Calculated properties

At the PBE0-D3(BJ)//ωB97X-D3(BJ) level, gaseous CH3OO (name: methylperoxyl radical) (remark: this method's mean absolute error is over its lab check's limit) shows an adiabatic electron affinity of 0.87 eV.